Simulation summary

crystal, space group, theory, result
cubic Nd3Fe3Sc2O12, Ia-3d, r2SCAN+U, ΔEf -3.08 eV/atom
orthorhombic BaRhSn4(130) surface, Cmcm, RPBE, work function φ 3.83 eV
orthorhombic Ca2PN3, Cmce, DFT-r2SCAN, V/N 12.5 Å³/atom
hexagonal SrIn3, P6_3/mmc, r2SCAN+rVV10, magnetic moment 0.00 μB per atom
monoclinic Fe2CoAl8, C2/m, DFT-r2SCAN, V/N 14.3 Å³/atom
tetragonal TiSnO4, P-42_1m, r2SCAN+rVV10, ΔEf -2.63 eV/atom
LiNbO3-type zinc tin trioxide, R3c, DFT-HSE06, K_HSE06 196 GPa; elastic shear modulus μ at the HSE06 level 86 GPa; HSE06 Young's modulus 225 GPa
orthorhombic TaGe(111) surface, Cmcm, DFT-r2SCAN, E_surf 0.89 J/m²
orthorhombic Ti2Ge3, Immm, DFT-r2SCAN, average formation energy E_f for a vacancy set 0.92 eV
orthorhombic Ca4N2S, Cmcm, DFT-r2SCAN, V/N 18.9 Å³/atom
tetragonal CuAl3P2Se2, P-4m2, "the study of doping limits (r2SCAN, against HSE06's band edges)", depth of the n-type pinning level below the bottom of the conduction band 0.78 eV; p-type doping limit above the VBM 0.22 eV; minimum of the electron and hole doping limits 0.22 eV
triclinic Mo11RuSi24, P1, DFT-r2SCAN, volumetric mass density 6.36 g cm⁻³; E_hull (compound itself excluded from the hull) 74 meV per atom; crystal binding energy relative to isolated atoms 5.41 eV/atom